We ran phonons alone in PBEsol, at 300 K, with spin-orbit coupling on Sc2BiO (scandium bismuth oxide) (P4/nmm, No. 129) and found that its resistivity due to phonon scattering at 300 K, calculated with spin-orbit interaction is 44.97 uOhm cm and its electron MFP at 300 K, SOC included is 4.6 nm.
We ran phonons alone in PBEsol, at 300 K, with spin-orbit coupling on La3Bi2Te (lanthanum bismuth telluride) (Immm, No. 71) and found that its resistivity due to phonon scattering at 300 K, calculated with spin-orbit interaction is 29.41 uOhm cm and its electron MFP at 300 K, SOC included is 9.8 nm.